Calculated properties

At the PET-OMat-S (machine-learned potential) level, ordered Mg0.25Zn0.75S0.5Te0.5 [C2, monoclinic] (remark: without LO-TO splitting) shows an ω_max(Γ) of 333 1/cm.

According to hybrid DFT (HSE06), ordered Mg0.5Cd0.25Zn0.25Te [Pmm2, orthorhombic] has a theoretical Eg of 2.38 eV.

According to HISS, Nb3W2Mo [P2/m, monoclinic] has a V/N of 16.6 Å^3/atom.

At the MACE-MPA-0 (machine-learned potential) level, Na2RuO2Cl4 [I4/mmm, tetragonal] (remark: without LO-TO splitting) shows an ω_max(Γ) of 877 1/cm.